Computed values

r2SCAN+rVV10 with HSE06 band edges gives a film of titanium nitride (100) on potassium oxide (111) (remark: this method failed a lab check: a barrier's change between two metals on one substrate) an electron barrier of 2.36 eV and a hole barrier of 0.850 eV.
r2SCAN+rVV10 with HSE06 band edges gives a film of titanium(10-11) on CaGe2O5(10-1) (remark: this method failed a lab check: a barrier's change between two metals on one substrate) an electron barrier of 0.914 eV and a hole barrier of 3.76 eV.
r2SCAN+rVV10 with HSE06 band edges predicts that a film of silver(110) on Sc4C3(110) (remark: this method failed a lab check: a barrier's change between two metals on one substrate) has an electron barrier of 1.09 eV and a hole barrier of -0.125 eV.
r2SCAN+rVV10 with HSE06 band edges gives a film of gold(111) on yttrium nitride (100) (remark: this method failed a lab check: a barrier's change between two metals on one substrate) an electron barrier of 0.130 eV and a hole barrier of 0.934 eV.
r2SCAN+rVV10 with HSE06 band edges predicts that P4/mmm FeNi(100) on P-3m1 La2O3(0001) (remark: this method failed a lab check: a barrier's change between two metals on one substrate) has an electron barrier of 1.82 eV and a hole barrier of 3.45 eV.
r2SCAN+rVV10 with HSE06 band edges predicts that a film of platinum manganese (001) on indium phosphide (110) (remark: this method failed a lab check: a barrier's change between two metals on one substrate) has an electron barrier of 0.236 eV and a hole barrier of 1.15 eV.
r2SCAN+rVV10 with HSE06 band edges gives a tantalum(100) contact to ML molybdenum ditelluride (remark: the sheet didn't stay whole; this method failed a lab check: a barrier's change between two contacts, against spectra) an electron barrier of 0.617 eV and a hole barrier of 0.759 eV.
r2SCAN+rVV10 with HSE06 band edges predicts that tungsten(110)/calcium oxide (001) has an electron barrier of 2.17 eV.
r2SCAN+rVV10 with HSE06 band edges predicts that a film of palladium(110) on yttrium orthoferrite (001) (remark: this method failed a lab check: a barrier's change between two metals on one substrate) has an electron barrier of 1.57 eV and a hole barrier of 2.06 eV.
r2SCAN+rVV10 with HSE06 band edges predicts that a film of calcium(110) on ruthenium diantimonide (110) (remark: this method failed a lab check: a barrier's change between two metals on one substrate) has an electron barrier of -0.0287 eV and a hole barrier of 0.550 eV.
r2SCAN+rVV10 with HSE06 band edges gives a rhenium(0001) contact to ML titanium trisulfide (remark: the sheet didn't stay whole; this method failed a lab check: a barrier's change between two contacts, against spectra) an electron barrier of 0.0537 eV and a hole barrier of 1.06 eV.
r2SCAN+rVV10 with HSE06 band edges predicts that a film of lead(110) on gallium phosphate (10-12) (remark: this method failed a lab check: a barrier's change between two metals on one substrate) has an electron barrier of 2.86 eV and a hole barrier of 3.86 eV.